crystal & space group & system & method & density of states within about 0.2 eV of the Fermi energy [states/eV per atom] \\
\hline
Y3PdIn2Al3 & P-62m, #189 & (10-10) slab, film 18.5 angstroms in thickness & r²SCAN & 0.474 \\